Simulation summary

Formula & Method & C-H bond length in the transition state (breaking bond) [Å] & TS H···O distance (bond formation) [Å] & Magnitude of the imaginary vibrational wavenumber at the saddle point, slab kept rigid [cm⁻¹] & Transition-state net Bader charge of the adsorbate [e] & Change in forward activation energy on including zero-point energy [eV] \\
\hline
reaction Ru(CH3)Cp(CO)2* + O* → Ru(CH2)Cp(CO)2* + OH* on Ru(0001) & rev-vdW-DF2 & 1.44 & 1.27 & 1475 & -1.53 & -0.17 \\